Calculated properties

compound	system	theory	remark	result
Cl replacing Al at the θ-CuAl2(001)/WC-type TaN(0001) coincidence interface (Al-terminated CuAl2, N-terminated TaN)	solute replacing Al, d = 2.2 Å from the interface plane, solute density 1/1.08 nm⁻², coincidence cell 3:15, twist 15°, ε(TaN) = 0.1%, -3.7%	r2SCAN	not checked against measurements; an idealized interface, with no sites tried inside the TaN; may depend strongly on the coverage	solute binding energy relative to a substitutional site in bulk CuAl2, negative if bound -0.98 eV
Zr occupying an Al site at the coincidence-site-lattice Σ5 (310)[001] symmetric tilt boundary in θ-CuAl2	on the most open Al site of the GB, 1 solute/0.91 nm²	r2SCAN	not checked against measurements	solute binding energy relative to a substitutional site in bulk CuAl2, negative if bound -0.62 eV
Ti substituted at Cu sites of the θ-CuAl2(001)/TiN(001) coincidence interface, Al-terminated on the θ-CuAl2 side	Γ = 1/0.72 atoms/nm², 1:4 interface supercell, twisted by 0°, TiN lattice strained 0.3% and 0.3%	RPBE	not checked against measurements; an idealized interface, with no sites tried inside the TiN	energy change on moving the solute from a substitutional site in bulk CuAl2 to the most stable segregation site -0.40 eV
Co substituting for Cu at the coincidence interface of Al-terminated θ-CuAl2(001) with two sheets of graphene	1.08 nm² per solute atom, 3:20 coincidence of surface unit cells, 15° in-plane rotation, strain in graphene of 3.5% and -0.4%	rev-vdW-DF2	not checked against measurements; an idealized interface, with no sites tried inside the graphene	energy change on moving the solute from a substitutional site in bulk CuAl2 to the most stable segregation site -0.10 eV